{"formula": "K2CoI4", "sg": "P21/m", "case": "+1.6% biaxial strain in the (001) plane", "xc": "PBEsol", "net magnetization [μ_B/atom]": 0.43}